1. Ba2LaVO6 (barium lanthanum vanadium oxide) (space group Cmc21, no. 36): hybrid DFT (HSE06) calculated E_gap 4.32 eV
2. Na2SnF6 (sodium tin fluoride) (space group P42/mnm, no. 136): r²SCAN+rVV10 calculated E_gap 6.19 eV